Computed values

Calculations on BiGaAl₂O₆ (C2/c, monoclinic) with r²SCAN yield a hole mass 4° off the a-axis of 2.6 m_0, a m_h* (∥ b) of 4.4 m_0 and a hole eff. mass (4° from ab-plane normal) of 6.3 m_0.
With r²SCAN+rVV10, we obtain for C₆H₁₆Br₆N₄O₄Re (P1̄, triclinic) a hole effective mass along [001] of 2.4 m_0, an effective hole mass 16° away from the [111] direction of 33 m_0 and an effective hole mass 11° away from the [11̄0] direction of 36 m_0.
With r²SCAN, we obtain for RbRhF₅ (Imma, orthorhombic) a hole effective mass along [100] of 2.8 m_0 and a m_h* (∥ b) of 11 m_0.
With r²SCAN+U, we obtain for CuCr₂(P₂O₇)₂ (P2₁/c, monoclinic) a m_h* (∥ b) of 2.6 m_0.
With r²SCAN, we obtain for AgSbS2 (Pnma) a hole effective mass along [001] of 1.2 m_0, a m_h* (∥ b) of 1.9 m_0 and a hole effective mass along [100] of 4.8 m_0.
With r²SCAN, we obtain for RbReF₈ (P4/nmm, tetragonal) a hole eff. mass (ab plane) of 24 m_0.
Calculations on HfTiO4 (P1) with r²SCAN yield an effective hole mass along a direction 30 degrees from the crystallographic b axis of 3.2 m_0, a hole mass 30° off the a-axis of 3.5 m_0 and a hole eff. mass (3° from ab-plane normal) of 16 m_0.
With r²SCAN+rVV10, we obtain for (O2)AuF6 (P-1) an effective hole mass along a direction 2 degrees from the crystallographic b axis of 2.7 m_0, a m* of holes at 19° from the c-axis of 5.3 m_0 and a hole mass 19° off the bc-plane normal of 23 m_0.
Calculations on YBi₃O₆ (R3̄, rhombohedral) with r²SCAN yield a hole eff. mass (ab plane) of 2.5 m_0 and a hole effective mass along [001] of 7.1 m_0.
With r²SCAN, we obtain for Tb₃NS₃ (Pnma, orthorhombic) a hole effective mass along [001] of 0.83 m_0, a m_h* (∥ b) of 2.2 m_0 and a hole effective mass along [100] of 2.3 m_0.
With r²SCAN+U, we obtain for Mg₁₄CoVO₁₆ (P4/mmm, tetragonal) a hole effective mass along [001] of 30 m_0.
With r²SCAN+rVV10, we obtain for Na2LiAsBr6 (R3) a hole eff. mass (ab plane) of 4.5 m_0 and a hole effective mass along [001] of 12 m_0.